DFT results

Crystal & Symmetry & Case & Functional & Remark & Result \\
\hline
DyCsSe$_{2}$ & No. 166 & - & AM05+U & doubtful: the run may have ended in a false, metastable or unconverged electronic or spin state & electronic density of states near the Fermi level (within about 0.2 eV) 1.288 states/eV per atom; mean Fermi speed 0.706 10⁵ m/s; spin polarization near the Fermi level -82.26 %; largest single-site spin moment (m$_{max}$) 4.741 μB \\
MoReS$_{3}$Se & No. 156 & at 4 GPa & rev-vdW-DF2 & doubtful: the average over energy may be far from the value at the Fermi level itself, and can even change the other way & electronic density of states near the Fermi level (within about 0.2 eV) 0.564 states/eV per atom \\
Nb$_{8}$Al & No. 139 & on the lattice of Nb8In & WC & - & electronic density of states near the Fermi level (within about 0.2 eV) 1.113 states/eV per atom \\
Ti2CuAl2 & R3m & +1% uniaxial strain along [0001] & GGA-PBEsol & - & electronic density of states near the Fermi level (within about 0.2 eV) 0.831 states/eV per atom; E(ε) − E(0) 1.039 meV atom⁻¹; uniaxial stress (tension positive) 2.038 GPa \\